According to mBEEF, HfSSe in C2/m, monoclinic (pressurized to 6 GPa) has a hole mass (harmonic mean over directions) of 0.389 m_e. At the HSEsol level, MnPbF₆ in P-1, triclinic (using the MnSnF₆ cell parameters) shows a hole mass (harmonic mean over directions) of 1.295 m_e and a largest spin moment on one atom of 2.637 μB.